First-principles data

r²SCAN gives Sb substituting for Si at the (112)[1-10] symmetric tilt grain boundary in C11b WSi2 (substituting for Si on the boundary plane, one solute atom per 0.82 nm²) (remark: not checked against measurements; the solute relaxes over 1 Å off that site) a solute binding energy relative to a substitutional site in bulk WSi2, negative if bound of -1.06 eV.